Calculations on V<sub>Cl</sub> in rubidium strontium chloride Rb<sub>2</sub>SrCl<sub>4</sub> [I-42d, tetragonal] with the study of a defect in DD-RSH-CAM (on r²SCAN's structures) yield an anion vacancy donor level below the conduction band minimum (DD-RSH-CAM) of 1.49 eV, a DD-RSH-CAM acceptor ionisation energy of the defect, measured from the valence band edge of 7.56 eV and a distance of the deepest charge transition level from the closer band edge, calculated with DD-RSH-CAM of 1.49 eV.
Calculations on V<sub>N</sub> in Be<sub>3</sub>Li<sub>2</sub>SiN<sub>4</sub> [P-3m1, trigonal] with the study of a defect in DD-RSH-CAM (on r²SCAN's structures) yield an anion vacancy donor level below the conduction band minimum (DD-RSH-CAM) of 1.03 eV, a DD-RSH-CAM acceptor ionisation energy of the defect, measured from the valence band edge of 4.86 eV and a distance of the deepest charge transition level from the closer band edge, calculated with DD-RSH-CAM of 1.81 eV.
With the study of a defect in DD-RSH-CAM (on r²SCAN's structures), we obtain for O vacancy in Li2SrO2 [P-3m1] an anion vacancy donor level below the conduction band minimum (DD-RSH-CAM) of 1.71 eV and a distance of the deepest charge transition level from the closer band edge, calculated with DD-RSH-CAM of 3.00 eV.
With the study of a defect in DD-RSH-CAM (on r²SCAN's structures), we obtain for O vacancy in Na2SrO2 [P-3m1] an anion vacancy donor level below the conduction band minimum (DD-RSH-CAM) of 1.72 eV and a distance of the deepest charge transition level from the closer band edge, calculated with DD-RSH-CAM of 2.95 eV.